{"compound": "gas-phase reaction Si(nPr)4 → SiH(nPr)3 + propene", "method": "transition-state theory on CCSD(T)//PBE0-D3(BJ)", "remark": "not checked against measurements", "common logarithm of the unimolecular rate coefficient in the high-pressure limit (s⁻¹), 200 °C": -25.4, "common logarithm of the unimolecular rate coefficient in the high-pressure limit (s⁻¹), 300 °C": -18.6, "common logarithm of the unimolecular rate coefficient in the high-pressure limit (s⁻¹), 400 °C": -13.7}
{"compound": "gas-phase reaction AlCl2(NHEt) → AlHCl2 + HN=CHMe", "method": "transition-state theory on PBE0-D3(BJ)", "remark": "not checked against measurements; the saddle lies below the separated products", "common logarithm of the unimolecular rate coefficient in the high-pressure limit (s⁻¹), 200 °C": -2.6, "common logarithm of the unimolecular rate coefficient in the high-pressure limit (s⁻¹), 300 °C": 0.1, "common logarithm of the unimolecular rate coefficient in the high-pressure limit (s⁻¹), 400 °C": 2.1}